Simulation summary

When Fe<sub>3</sub>Mo<sub>3</sub>Si<sub>6</sub>Zr [Cmm2] (pressurized to 15 GPa) is calculated with DFT-PBE (remark: not the ground state), the mean atomic volume is 13.4 A^3/atom. We ran HSEsol on Cd<sub>2</sub>Hg<sub>2</sub>S<sub>3</sub>Te [P3m1] (remark: doubtful: the run may have ended in a false, metastable or unconverged electronic or spin state) and found that its calculated lowest direct bandgap is 0.173 eV. We ran PET-OMat-S (machine-learned potential) on AlGaSb<sub>6</sub>Tl<sub>4</sub> [Pm] and found that its G<sub>H</sub> is 15.99 GPa, its E<sub>Hill</sub> is 41.64 GPa, its VRH Poisson's ratio is 0.302, its longitudinal acoustic velocity (polycrystalline average) is 2.982 km s⁻¹, its polycrystalline transverse sound velocity is 1.587 km s⁻¹ and its Θ<sub>D</sub> (elastic) is 160.1 K. When rhombohedral GaAlBi<sub>2</sub> [R3m] is calculated with DFT-PBEsol, the G<sub>H</sub> is 21.44 GPa, the E<sub>Hill</sub> is 55.06 GPa, the elastic modulus C<sub>11</sub> is 75.07 GPa, the elastic modulus C<sub>12</sub> is 28.54 GPa, the elastic modulus C<sub>13</sub> is 24.16 GPa and the elastic modulus C<sub>33</sub> is 79.24 GPa. We ran DFT-PBEsol on CaFeO<sub>6</sub>PbSr [F-43m] (remark: doubtful: it includes the strain energy of another functional's geometry) and found that its formation energy from the elements is -1.77 eV atom⁻¹. When HfS<sub>8</sub>Sn<sub>2</sub>Zr [Pm] (-1% isotropic strain within the (001) plane) is calculated with PBE+D3(BJ), the lattice parameter along the a axis is 8.467 Å, the unit-cell parameter b is 3.604 Å, the c-axis length is 8.719 Å, the ρ is 4.786 g cm⁻³, the mean nearest-neighbour distance is 2.537 Å and the shortest bond length from S to its first coordination sphere is 2.508 Å. We ran DFT-PBEsol on As<sub>4</sub>Ca<sub>3</sub>Zn<sub>4</sub> [Immm] and found that its formation energy from the elements is -0.61 eV atom⁻¹. When a 2D sheet of GaSb<sub>3</sub>Se<sub>4</sub>Te<sub>2</sub> (biaxial strain ε<sub>∥</sub> = +1%) is calculated with PW91 (remark: doubtful), the EA is 4.69 eV. When N<sub>3</sub>Ru<sub>2</sub>Ta<sub>4</sub> [C2/m] is calculated with LAK, the density of electronic states g(E) within roughly 0.2 eV on either side of the Fermi level is 0.541 states/eV per atom. When Au<sub>2</sub>CdGeRu<sub>2</sub> [P-6m2] is calculated with DFT-PBE, the mean atomic volume is 16.4 A^3/atom. We ran TPSS on MoNi<sub>2</sub>Si<sub>8</sub>W [C222] and found that its calculated E<sub>g</sub> is 0.00 eV. We ran DFT-PBE on VWSi4 [C2/m] and found that its shortest bond length from V to its first coordination sphere is 2.571 Å and its longest V bond length in the first coordination shell is 2.619 Å.